DFT results

Crystal, Space group, Method, L* (CIELAB colour), a* value, b* (CIELAB color), CIELAB chroma
Ga2GePo, I-42d, r²SCAN+rVV10, 71, 3, 2, 3
Zr5Sn3Sb, P6_3/mcm, r²SCAN, 73, 6, -1, 6
V6GaSn, Pm-3, r²SCAN, 80, -2, 2, 3
HfTiMoRh, P4mm, r²SCAN, 80, 0.00, 4, 4
Ba4Mg3In, P4/mmm, r²SCAN, 79, -1, 2, 3
Sr2Ag4Sn3Bi, P-4m2, r²SCAN, 69, 17, -8, 19
CaYIrGa, Amm2, r²SCAN, 79, -1, 6, 6
Ba2FeO4, I4/mmm, r²SCAN+U, 52, 1, -1, 2